Simulation summary

TASK run on NiCuBa₂O₄ (#12), biaxially strained by -1% in the (001) plane finished: net moment = 0.1 μB/atom
hybrid DFT (HSE06) run on ZrCoNiSi2 (I-4m2), -1% uniaxial strain along [001] finished: net moment = 0.3 μB/atom